Computed values

* Zr2TiPt2Ni (space group P2_1/m): MACE-MPA-0 (machine-learned potential) (remark: doubtful: the cell and its end members may not have kept one structure) enthalpy of mixing ΔH_mix from the P21/m end members Ti3Pt2Ni and Zr3Pt2Ni 22.96 meV/atom